Computed values

r2SCAN gives Sc2SnGeSb2Te8 in C222 (remark: doubtful: it includes the strain energy of another functional's geometry) a ScGeSbTe4–ScSnSbTe4 mixing energy (I-4m2 endmembers as reference) of -1.846 meV/atom.